DFT results

CaMg3Bi3 [R-3] by r²SCAN+rVV10 => calcium 3d density of states at the Fermi energy per eV per calcium atom 0.19, bismuth 6s density of states at the Fermi energy per eV per bismuth atom 0.008, bismuth 6p density of states at the Fermi energy per eV per bismuth atom 1.01